Computed values

[r²SCAN] FrAmP2O8 (C2/m, monoclinic): nearest neighbours (P–O) = 1.49 Å, nearest neighbours (Am–O) = 2.13 Å, nearest neighbours (Fr–O) = 3.25 Å